DFT results

WMoGeSi3 (space group Amm2, orthorhombic), (010)-oriented surface, thickness t = 9.1 Å; DFT-PBE; DOS near E_F (about ±0.2 eV): 0.532 states/eV per atom
InGa2Al2As5 (space group R3m, rhombohedral), tin-for-arsenic substitution (next to 4 Al), 1 out of 20; DFT (r2SCAN) (remark: doubtful: the moment doesn't fit the electron count, so bands are partly filled on this k-mesh); total spin moment per cell: 0.524 μB; largest single-site spin moment (m_max): 0.073 μB
LiBeAs, (100) thin film, thickness: approx. 9 Å, indexing: ordered cell, substitution: Ag for outermost Li; HSE06@PBE; calculated band gap: 1.0 eV
TaW2MoN4 (space group P3m1), (11-20) surface, 4.3 Å film; DFT (r2SCAN) (remark: doubtful: it includes the strain energy of another functional's geometry); surface energy σ: 2.7 J/m^2
Bi5SbTe2Se7, nanosheet; hybrid DFT (HSE06); VBM depth below vacuum: 6.1 eV
HfSSe (space group R3m, rhombohedral), phosphorus-for-selenium substitution (site 2 of 2), 1 out of 8; DFT-PBE (remark: doubtful); total spin moment per cell: 0.485 μB; largest single-site spin moment (m_max): 0.082 μB
ordered Hf0.5Ti0.5O2 (space group I4_1md, tetragonal); MACE-MPA-0+D3(BJ) (machine-learned potential); mixing enthalpy with respect to P42/mnm TiO2 and P42/mnm HfO2: 24.68 meV per atom
4H-metallic silver (space group P6_3/mmc, hexagonal), neutral silver self-interstitial, cell size N_atoms = 36; DFT-PBEsol (remark: doubtful); DOS near E_F (about ±0.4 eV): 0.251 states/eV per atom
BiSb3Te6 (space group Pm, monoclinic), nanosheet, N = 2 layers; PBEsol+D3; CBM depth below vacuum: 4.4 eV
Co3Ir (space group P6_3/mmc, hexagonal), (0001)-oriented surface, thickness t = 8.2 Å; r²SCAN+rVV10; total magnetic moment per atom: 1.7 μ_B/atom
1T-hafnium(IV) sulfide (space group P-3m1, trigonal), nitrogen-for-sulfur substitution, 16.7% N-doped, under +3% (0001) epitaxial strain; r²SCAN+rVV10; calculated largest energy gap near the Fermi level: 2.008 eV; calculated electronic gap between occupied and empty levels: 0.000 eV; vs experiment: HfS2 (P-3m1): band gap 1.96 eV (n-type)
Ta2N (tantalum heminitride) (space group P-3m1, trigonal), (10-10)-oriented surface, thickness t = 8.1 Å; DFT (r2SCAN) (remark: doubtful: it includes the strain energy of another functional's geometry); surface energy σ: 3.2 J/m^2